BiSb3Se3Te3 (Cm), sheet, 1 layer / PET-OMAD-S+D3(BJ) (machine-learned potential) / cleavage energy 0.71 J/m2
niobium oxide diiodide (NbOI2) (C2), freestanding sheet, number of layers: 2 / r2SCAN+rVV10 / cleavage energy 0.26 J/m2
alpha-gallium telluride, freestanding sheet, 1 ML / MACE-MPA-0+D3(BJ) (machine-learned potential) / cleavage energy 0.33 J/m2
HfSnS2Se2 (Pm), freestanding sheet, number of layers: 2 / optB88-vdW / cleavage energy 0.39 J/m2
B3P2N (Cmcm), freestanding sheet, number of layers: 2 / LDA / cleavage energy 0.20 J/m2
boron phosphide (BP) (P63/mmc), freestanding sheet, number of layers: 3 / rev-vdW-DF2 / cleavage energy 0.38 J/m2
WMoTe4 (Pmn21), freestanding sheet, 1 ML / rev-vdW-DF2 / cleavage energy 0.36 J/m2
bismuth(III) sulfide (Bi2S3) (R-3m), freestanding sheet, number of layers: 2 / PET-OMat-S+D3(BJ) (machine-learned potential) / cleavage energy 0.33 J/m2
NbSnS4 (P2/m), freestanding sheet, number of layers: 4 / r2SCAN+D3(BJ) / cleavage energy 0.38 J/m2
CdI2-type nickel dioxide, freestanding sheet, 1 ML / LDA / cleavage energy 0.31 J/m2
lead(II) bromide (PbBr2) (Pnma), freestanding sheet, number of layers: 2 / LDA / cleavage energy 0.18 J/m2
beta-zirconium nitride chloride, freestanding sheet, number of layers: 2 / vdW-DF-C09 / cleavage energy 0.31 J/m2
W2S3Se (Cm), freestanding sheet, number of layers: 2 / r2SCAN+rVV10 (remark: doubtful: it includes the strain energy of another functional's geometry) / cleavage energy 0.36 J/m2
Ge2SSe (P21/m), freestanding sheet, number of layers: 2 / rev-vdW-DF2 / cleavage energy 0.53 J/m2
CuSnO2 (P4mm), freestanding sheet, number of layers: 3 / rev-vdW-DF2 / cleavage energy 0.27 J/m2
Zr2S2SeTe (Pm), sheet, 2 layers / PBE+D3(BJ) / cleavage energy 0.45 J/m2
In3Se2S (Cm), sheet, 1 layer / PET-OMAD-S+D3(BJ) (machine-learned potential) / cleavage energy 0.49 J/m2
MgSn3O4 (I4mm), freestanding sheet, number of layers: 2 / MACE-MPA-0+D3(BJ) (machine-learned potential) / cleavage energy 0.57 J/m2
antimony sulfide (Sb2S3) (R-3m), freestanding sheet, number of layers: 3 / optB88-vdW / cleavage energy 0.42 J/m2
titanium oxybromide (TiOBr) (Pmmn), freestanding sheet, 1 ML / rev-vdW-DF2 (remark: doubtful) / cleavage energy 0.22 J/m2
3R-tungsten disulfide (R3m), freestanding sheet, number of layers: 4 / r2SCAN+rVV10 / cleavage energy 0.38 J/m2
gallium(II) sulfide (GaS) (P-6m2), freestanding sheet, 1 ML / LDA / cleavage energy 0.17 J/m2
cadmium chloride (CdCl2) (R-3m), freestanding sheet, 1 ML / PBE+D3(BJ) / cleavage energy 0.19 J/m2
CdCl2-type cobalt(II) chloride (R-3m), freestanding sheet, number of layers: 5 / r2SCAN+rVV10 / cleavage energy 0.24 J/m2